{"compound": "VCu2KSe4", "space_group": "Ama2, orthorhombic", "method": "PBE", "hole conductivity effective mass (directional harmonic mean) [m_0]": 0.886}
{"compound": "zirconium(IV) sulfide (ZrS2)", "space_group": "I-42d, tetragonal", "method": "AM05", "remark": "doubtful", "hole conductivity effective mass (directional harmonic mean) [m_0]": 1.819}
{"compound": "14H-carborundum", "space_group": "P3m1, trigonal", "system": "+2% biaxial strain parallel to (0001)", "observed": "SiC (6H, P63mc): hole mass 1 m_e (p-type, Hall measurements)", "method": "PBE", "hole conductivity effective mass (directional harmonic mean) [m_0]": 0.505, "direction-averaged in-plane stress σ_ip (positive for tension) [GPa]": 10.61}
{"compound": "Mo4SSe5Te2", "space_group": "P3m1, trigonal", "system": "P3m1 site ordering, fraction of unlike pairs = 12%", "method": "GLLB-SC", "hole conductivity effective mass (directional harmonic mean) [m_0]": 1.016}
{"compound": "ZrHf3S4Se4", "space_group": "P3m1, trigonal", "method": "PBE+D3(BJ)", "hole conductivity effective mass (directional harmonic mean) [m_0]": 0.287}
{"compound": "Al2YN3", "space_group": "Cmc2_1, orthorhombic", "system": "-2% uniaxial strain parallel to [010]", "method": "PBE", "hole conductivity effective mass (directional harmonic mean) [m_0]": 1.228}
{"compound": "SnSi4Ge5", "space_group": "I-4, tetragonal", "system": "+1.6% uniaxial strain parallel to [001]", "method": "PBEsol", "hole conductivity effective mass (directional harmonic mean) [m_0]": 0.113, "E(ε) − E(0) [meV/atom]": 1.732, "uniaxial stress σ (positive in tension) [GPa]": 1.581}
{"compound": "HfMg2GeO6", "space_group": "R3, rhombohedral", "method": "PBE", "remark": "doubtful", "hole conductivity effective mass (directional harmonic mean) [m_0]": 5.027}